Computed values

Compound & Case & Method & Result \\
\hline
the product complex of the gas-phase ligand exchange Rh(CH2CHCH2)3 + AlH3 → RhH(CH2CHCH2)2 + AlH2(CH2CHCH2) & singlet & ωB97X-D3(BJ) & d(Al–C) for the bond formed by the reaction 1.97 Å; MBO(Al–C) for the bond formed during the reaction 1.17 \\
intermediate of the gas-phase ligand exchange MoCp(CO)2(NO) + AlH3 → MoH(CO)2(NO) + AlH2Cp & singlet, both breaking and forming bonds present & ωB97X-D3(BJ) & d(Al–C) for the bond formed by the reaction 2.02 Å; MBO(Al–C) for the bond formed during the reaction 1.04 \\
intermediate of the gas-phase ligand exchange MoH2Cp2 + AlH3 → MoH3Cp + AlH2Cp & singlet, both breaking and forming bonds present & ωB97X-D3(BJ) & d(Al–C) for the bond formed by the reaction 1.96 Å; MBO(Al–C) for the bond formed during the reaction 0.98 \\
gas-phase complex formed between Al(CH3)3 and B(OH)(OSiH3)2 before they react to yield Al(OB(OSiH3)2)(CH3)2 and CH4 & singlet; second reactant: a molecular model of boron's hydroxyl; surface modeled: silica & ωB97X-D3(BJ) & Al–C distance (bond broken in the reaction) 1.99 Å; Al-C Mayer bond order (bond broken by the reaction) 1.00; H–O distance (bond broken in the reaction) 0.97 Å; H-O Mayer bond order (bond broken by the reaction) 0.85; d(Al–O) for the bond formed by the reaction 3.38 Å; MBO(Al–O) for the bond formed during the reaction 0.00 \\